First-principles data

Within DFT-r2SCAN, hexagonal Hf (hafnium) in No. 194 (in shear on (10-10) along [-12-10], other stresses relaxed) is found to have a shortest Hf-Hf distance (among the unstrained crystal's neighbours, at the highest stress) of 3.09 Å and a longest Hf-Hf distance (among the unstrained crystal's neighbours, at the highest stress) of 3.40 Å.